Computed values

NiPt4V5 [#123], (101)-oriented surface, d_slab = 5.3 Å; r²SCAN; average nearest-neighbor distance ⟨dNN⟩ 2.426 Å; vertical distance between the film's topmost and bottommost nuclei 4.323 Å; closest atom–atom distance 2.280 Å
CsSnF2Br [Cm], (010) surface, 3.6 Å film; GGA-PBEsol; average nearest-neighbor distance ⟨dNN⟩ 2.339 Å; vertical distance between the film's topmost and bottommost nuclei 2.735 Å; closest atom–atom distance 2.011 Å
Cd3O2Cl2 [#14], (001)-oriented surface, d_slab = 14.9 Å; r²SCAN; average nearest-neighbor distance ⟨dNN⟩ 2.277 Å; vertical distance between the film's topmost and bottommost nuclei 14.08 Å; closest atom–atom distance 2.032 Å
UTi2O6 [C2/m], (010) surface, 5.6 Å film; GGA-PBEsol; average nearest-neighbor distance ⟨dNN⟩ 1.913 Å; vertical distance between the film's topmost and bottommost nuclei 4.579 Å; closest atom–atom distance 1.803 Å
Mg2ZnSi, (010) film, about 8 Å thick (on the ordered crystal's own axes), with Ca for the outermost Mg; GGA-PBEsol; average nearest-neighbor distance ⟨dNN⟩ 2.610 Å; thickness between the outermost atoms 7.113 Å; nearest-neighbour separation between a substitutional atom and the host film 2.980 Å
Sn2Au3Sb2 [#12], (110)-oriented surface, d_slab = 4.0 Å; GGA-PBEsol; average nearest-neighbor distance ⟨dNN⟩ 2.658 Å; vertical distance between the film's topmost and bottommost nuclei 2.791 Å; closest atom–atom distance 2.616 Å
PdFeZr2 [#123], (110)-oriented surface, d_slab = 9.0 Å; r²SCAN; average nearest-neighbor distance ⟨dNN⟩ 2.668 Å; vertical distance between the film's topmost and bottommost nuclei 6.986 Å; closest atom–atom distance 2.558 Å
Mo3S2Se4 [#8], sheet, 1L nanosheet; r²SCAN+D3(BJ); average nearest-neighbor distance ⟨dNN⟩ 2.457 Å; thickness between the outermost atoms 3.386 Å; unit-cell edge length a 3.259 Å; length of lattice vector b 16.92 Å